Ti4SnC2Se (space group P-6m2), Hf substituting for Ti (site 1 of 2), 1 in 16 by SevenNet-l3i5 (machine-learned potential) → energy of substitution 0.0 eV
FrMnBr₃ (space group P6₃/mmc, hexagonal), neutral point defect V_Fr, 30-atom supercell, referenced to the pure elements by r2SCAN+rVV10 (remark: not the ground state) → defect formation energy 4.6 eV
InTeS₂ (112̄0) surface (space group R3̄m, rhombohedral), t_film = 13.2 Å by r2SCAN → E_vac − E_F 4.8 eV
Ta₂W₃CrN₆ (space group C2/m, monoclinic) by PBEsol → E_form -0.7 eV/atom
Nb₈Ni (110) surface (space group I4/mmm, tetragonal), t_film = 13.5 Å by r2SCAN → density of electronic states g(E) within roughly 0.2 eV on either side of the Fermi level 1.125 states/eV per atom
Ag₄SnSe₅ (001) surface (space group I4/m, tetragonal), t_film = 10.9 Å by r2SCAN → density of electronic states g(E) within roughly 0.2 eV on either side of the Fermi level 0.424 states/eV per atom
Ta₂MoMn (space group P4/mmm, tetragonal), vanadium replacing tantalum, substitution level 1/16 by r2SCAN → a-axis length 3.127 Å, unit-cell edge length c 6.264 Å, avg. dopant–NN distance (14 neighbors) 2.865 Å, volume change per atom -0.877 %
Pd₂ZrSi₂ (space group I4/mmm, tetragonal) by HSE06 → Debye temperature from elastic wave velocities 383.3 K
MnFe2Co2 (space group Fmmm) by PBEsol → net magnetic moment μ 1.7 Bohr magnetons per atom
angelellite (Fe₄As₂O₁₁), point defect Mn_Fe (site 2 of 2), substitution level 1/8 by Hartree-Fock (remark: not the ground state) → M_tot per cell 39 μB, largest single-site spin moment (m_max) 4.544 μB
Sc₆Ru₅Ge (space group Immm, orthorhombic), neutral point defect V_Sc (next to 2 Ge, 6 Ru and 6 Sc), simulation box of 24 atoms by r2SCAN → average outward displacement of the defect's nearest neighbors -0.252 Å, largest displacement of a host atom 2.645 Å
dimolybdenum carbide (space group Pnnm, orthorhombic) by vdW-DF2 (remark: doubtful: the average over energy may be far from the value at the Fermi level itself, and can even change the other way) → density of electronic states g(E) within roughly 0.4 eV on either side of the Fermi level 0.610 states/eV per atom
gamma′-trinickel aluminide, point defect Fe_Ni, substitution level 1/24 by r2SCAN → density of electronic states g(E) within roughly 0.4 eV on either side of the Fermi level 0.573 states/eV per atom, spin polarisation in the vicinity of the Fermi level -49.99 %, M_tot per cell 9.598 μB, largest single-site spin moment (m_max) 2.991 μB
Co₅BSi₂ (101) surface (space group I4/mcm, tetragonal), t_film = 9.6 Å by r2SCAN → net magnetic moment μ 0.7 Bohr magnetons per atom
BaAgBi (space group P4/nmm, tetragonal) by r2SCAN → calculated HOMO-LUMO energy gap ΔE_HL 0.000 eV
copper(II) hexafluorozirconate (001) surface (space group C2/m, monoclinic), t_film = 4.1 Å by PBEsol+SOC (remark: doubtful: it includes the strain energy of another functional's geometry) → surface formation energy 0.2 J/m^2